Computed values

- Ga₂SbAs (space group P3m1, trigonal), 12% unlike-species pairs, P3m1 ordering: hybrid DFT (HSE06) (remark: doubtful: the step to a band edge, which was taken from another method's bands, may not hold here) calculated band gap Eg 0.00 eV [observed: GaAs0.5Sb0.5 (alloy, F-43m): band gap 0.81 eV]